{"compound": "Zn8CuCa3", "space_group": "#160", "method": "r2SCAN", "mean ε2 over 800–2500 nm (interband only, no Drude term)": 53}
{"compound": "PaTl8Se6", "space_group": "#148", "method": "HSE06", "calculated band gap [eV]": 1.50}
{"compound": "AgGeIrO6", "space_group": "C2/c", "method": "r2SCAN", "Ag 4d projected DOS at the Fermi level (states/eV per Ag atom)": 0.22, "Ge 4s projected DOS at the Fermi level (states/eV per Ge atom)": 0.008, "Ge 4p projected DOS at the Fermi level (states/eV per Ge atom)": 0.006, "Ir 5d projected DOS at the Fermi level (states/eV per Ir atom)": 0.19, "O 2p projected DOS at the Fermi level (states/eV per O atom)": 0.081}
{"compound": "Au2Pt", "space_group": "#166", "method": "r2SCAN", "reflectance at 450 nm [%]": 57, "reflectance at 550 nm [%]": 63, "reflectance at 633 nm [%]": 66, "reflectance at 650 nm [%]": 67}
{"compound": "InNb5", "space_group": "#65", "method": "r2SCAN", "reflectance at 450 nm [%]": 52, "reflectance at 550 nm [%]": 59, "reflectance at 633 nm [%]": 64, "reflectance at 650 nm [%]": 64}
{"compound": "MgCa3O4", "space_group": "#47", "method": "r2SCAN", "elastic stiffness constant C44 [GPa]": 87.2, "elastic stiffness constant C55 [GPa]": 80.8, "elastic stiffness constant C66 [GPa]": 86.5}
{"compound": "Y4GeCBi", "space_group": "#63", "method": "r2SCAN", "Y 4d projected DOS at the Fermi level (states/eV per Y atom)": 0.86, "Ge 4s projected DOS at the Fermi level (states/eV per Ge atom)": 0.010, "Ge 4p projected DOS at the Fermi level (states/eV per Ge atom)": 0.10, "C 2p projected DOS at the Fermi level (states/eV per C atom)": 0.071, "Bi 6s projected DOS at the Fermi level (states/eV per Bi atom)": 0.010, "Bi 6p projected DOS at the Fermi level (states/eV per Bi atom)": 0.049}
{"compound": "Gd2TcGa6", "space_group": "Fm-3m", "method": "r2SCAN", "absorptive part of the interband relative permittivity at 0.5 eV": 31, "absorptive part of the interband relative permittivity at 0.75 eV": 30, "absorptive part of the interband relative permittivity at 1 eV": 21, "absorptive part of the interband relative permittivity at 1.25 eV": 15, "absorptive part of the interband relative permittivity at 1.5 eV": 15, "absorptive part of the interband relative permittivity at 2 eV": 18}
{"compound": "Mn3Fe5", "space_group": "Cmmm", "method": "r2SCAN", "shear modulus μ [GPa]": 58.5, "E-modulus [GPa]": 151, "Poisson coefficient": 0.29, "D_calc [g/cm3]": 7.47, "bulk modulus [GPa]": 121, "universal anisotropic index": 4.1}
{"compound": "beta-SrSi2", "space_group": "I41/amd", "method": "r2SCAN", "λ_dip (reflectance) [nm]": 490, "reflectance at the local minimum of the reflection spectrum [%]": 35}
{"compound": "ZnAuCu2Y4", "space_group": "#166", "method": "r2SCAN", "ħω_p (intraband, unscreened) [eV]": 4.31, "minimum unscreened plasma energy over polarizations [eV]": 4.15, "lowest plasmon energy [eV]": 12.13, "quasi-static Q_LSPR (−ε1/ε2) at 633 nm": 0.24, "percentage of solar radiation absorbed by an opaque slab [%]": 42, "VLT (10 nm film) [%]": 45}
{"compound": "Sn2ScCsF8", "space_group": "#2", "method": "r2SCAN", "avg. Bader vol. (Cs) [Å3]": 36.1, "avg. Bader vol. (Sc) [Å3]": 8.2, "avg. Bader vol. (Sn) [Å3]": 24.8, "avg. Bader vol. (F) [Å3]": 16.5}